DFT results

LaMnSbO6 in P312, (0001) surface, ending in half a plane of La over 3 O by r2SCAN+U → surface energy σ 1.40 J m⁻²